formula & symmetry & system & theory & remark & result \\
\hline
compacted SiO$_2$ glass & - & reaction Si-O + H2 → Si-H + H-O of one molecule with one Si-O bond, one bond chosen for product stability, 1.65 Å long, coordination 4 O at the attacked Si and 2 Si at the leaving O, angle at that O 124° & rev-vdW-DF2 on r²SCAN+rVV10 geometries & barely checked against measurements; the glass is a bond-switching model; probably about 0.2 eV too low, to judge by coupled cluster on molecules & energy of the activated complex relative to the free gas and the bare glass 2.12 eV; energy barrier relative to the most stable pre-reaction complex at the bond 1.88 eV \\
monoclinic HfO$_2$ & - & complex formed by Al incorporated on the Hf sublattice and Al incorporated on the Hf sublattice, M$_{tot}$ = 0 μ_B at q = 0, M$_{tot}$ = 1 μ_B at q = -1, metastable state at q = -1 & HSE06 & a lower electronic state was found; one charge is never the lowest (negative U); the host also self-traps holes; from an extrapolated curve; such barriers missed their lab check, and real ones can be far lower & Marcus barrier for hole capture in charge state -1 0.09 eV \\
a-In–Ga–Zn–O with cation ratio In:Ga:Zn = 1:3:6 & - & Zn atom (bonded to 4 O; 3.67 Å from the defect) at an O vacancy (charge +2; the missing O was bonded to 1 Ga and 3 Zn; nearest metals Zn at 2.2 Å, Ga at 2.3 Å, Zn at 2.5 Å, Zn at 2.6 Å and Ga at 3.1 Å) & LAK on r²SCAN geometries & such values missed their lab check; a learned potential made the glass; includes a lasting rearrangement of the glass & ⁶⁷Zn quadrupolar coupling constant C_Q 21.3 MHz \\
(110)-oriented silicon with hydrogen surface termination outside the reaction site & - & band of the symmetric Ga-C stretch of CH3 bonded to Ga (one mode per cell) at the reacting site after the step Ga(CH3)3(g) → Ga(CH3)2* + CH3* (at two bonded surface atoms (bare Si and bare Si)), in-plane cell area of 1.3 nm² & PBEsol & not checked against measurements; the product may have lower forms; rough, from few k-points & IR band intensity per simulation cell (sum over both field directions parallel to the surface) 6.5 km/mol \\
a single Sb adatom on Mo(211) & - & - & r²SCAN+rVV10 & the slab's magnetism may be an artefact & d(ad–Mo), shortest, most stable site 2.77 angstrom; height above the topmost atom of the clean surface at the most stable adsorption site 1.45 angstrom; net Bader charge at the lowest-energy adsorption site -0.57 e; magnitude of the adatom's Hirshfeld magnetic moment (spin only) at the lowest-energy site 0.00 Bohr magnetons \\
second transition state in the aqueous oxidation of the Si-Si bond of Si(OH)3-SiH2PH2 (a cluster model of phosphorus-doped silicon) by HO2⁻ & - & 3 further explicit waters, etchant at 1 mol/L, multistep oxidation; at this point: Si-O forms, Si-Si breaks, O-O breaks and H transfer & B3LYP-D4/C-PCM & - & length of the Si–Si bond to the leaving group 2.477 angstrom; magnitude of the imaginary vibrational frequency 466 cm^-1 \\
amorphous Al2O3 on β-Ga2O3(-201) & - & Ga atom (bonded to 5 O at 1.86 to 2.02 Å; 2.4 Å from the defect's centre; at the interface) at an O vacancy (charge +2; 0.8 Å into the β-Ga2O3 from the interface) in a stack & HSE06 ΔSCF & atoms' shifts narrowly missed their lab check; one small model of the interface; the glass has partly ordered; includes a wider rearrangement of the stack & ΔE$_B$(Ga 2p) relative to the mean line in defect-free β-Ga$_2$O$_3$ 1.13 eV \\
gas-phase dissociative electron attachment e⁻ + MgCp(OSiMe3) → MgCp + OSiMe3⁻ & - & - & B2GP-PLYP-D3(BJ)//ωB97X-D3(BJ) & not checked against measurements & 0 K thermochemical threshold energy 2.12 eV \\
amorphous InGaZnO4 (cooled at 3 K/ps) & - & Zn atom (neighbours O at 1.96, 2.02 and 2.03 Å; H at 1.61 Å; nearest metal Zn at 2.65 Å; 1.61 Å from the defect) at an O vacancy with one H 2.1 Å away (charge -1; as H on metal; the missing O was bonded to 2 In, 1 Ga and 1 Zn; the metals nearest to the vacant site are In at 1.3 Å, In at 2.1 Å, Ga at 2.3 Å, Zn at 2.7 Å and Ga at 3.4 Å) & r2SCAN & such values missed their lab check; a learned potential made the glass; metals trap two of the electrons, and in HSE06 such forms are almost never as stable as charge +1 & ⁶⁷Zn quadrupolar coupling constant C_Q -14.4 MHz; electric field gradient asymmetry parameter 0.26 \\
clean (110) surface of NiAl & - & Cl atom (bonded to Ta) of intact adsorbed TaCl5, surface concentration Γ = 1.08 nm⁻² & RPBE ΔSCF on r²SCAN+rVV10 geometries & not checked against measurements; a charge-transfer final state, so the main line may lie higher & ΔE$_B$(Cl 2p3/2) + Φ(adsorbate-free surface), relative to the average over 5 Cl bonded to Ta in gaseous TaCl$_5$ -3.51 eV \\
zinc-blende GaAs & F-43m & N on As's site next to Si on Ga's site, charge 0, spin 1/2, about Cs symmetry, nucleus: Ga with 4 As at 2.44 to 2.51 Å, 4.3 Å from the atom with the most spin, mean of 2 alike & DD-PBE0 on HSE06 geometries & this charge is never the stable one; probably depends on the cell's size; rough, as it's sensitive to the k-mesh; the isotropic part lacks core polarization & gallium-69 contact hyperfine constant 210 MHz; b(⁶⁹Ga) (axial hf term, A∥ = a + 2b) 4.17 MHz \\
Ga$_2$O$_3$ in the amorphous state & - & Ga atom (bonded to 5 O at 1.86 to 2.01 Å), defect-free quenched configuration #5 & r2SCAN & such values missed their lab check; a learned potential made the glass & ⁷¹Ga C_Q 17.6 MHz; electric field gradient asymmetry parameter 0.83 \\
cubic BN (F-43m) with Be/(Be+B) = 6.25% (5.3×10²¹ cm⁻³) & - & periodically repeated neutral dopants, lattice constants fixed at the undoped r2SCAN values, no SOC & r2SCAN & the same calculation in HSE06 missed its lab check & calculated doping-induced change in the separation of the host-like conduction and valence band edges 0.009 eV \\
RuO4 adsorbed on bare β-Si3N4(0001) & - & coverage 0.67 per nm², intact & ωB97M-V//r²SCAN+rVV10 & not checked against measurements; not fully relaxed; the surface is metastable, as it has a lower form & adsorption energy (negative if bound) -7.17 eV \\
the product complex of the gas-phase protolysis WH2Cp2 + PH3 → WH2(PH2)Cp + CpH & - & singlet & ωB97X-D3(BJ) & - & S − ΣS(free reactants) at 298 K, 1 bar -152.3 J/(mol K); Hirshfeld partial charge summed over the first reactant's atoms 0.14 e \\
cubic CSi & No. 216 & S_C substitutional defect at a 30° Shockley partial with C core, Burgers vector 1/6⟨112⟩, line along ⟨110⟩, glide plane (111), core structure: glide set, with its core atoms paired along the line, one defect per 12.3 Å of line & r2SCAN & - & shortest interatomic distance from S in the bulk crystal (charge state +2) 2.18 angstrom; Löwdin charge of S in the bulk, charge state +2 0.02 e \\